Computed values

P21 Te2O5(10-1) on top of P42/mnm SnO2(101), fit 3 was studied in r²SCAN+rVV10, where its ideal work of separation equals 2.01 J/m^2, its d_min (film–substrate) equals 2.01 Å and its interfacial dipole equals 0.170 eV.